{"formula": "Ba4CuInBi4", "sg": "P21", "xc": "r2SCAN", "net spin moment [μB/atom]": 0.00}
{"formula": "YGa3Ge", "sg": "I4/mmm", "xc": "r2SCAN", "net spin moment [μB/atom]": 0.00}
{"formula": "CaTiSe2", "sg": "P-1, no. 2", "xc": "r2SCAN", "net spin moment [μB/atom]": 0.00}
{"formula": "BaCa2O3", "sg": "P1, no. 1", "xc": "r2SCAN", "net spin moment [μB/atom]": 0.00}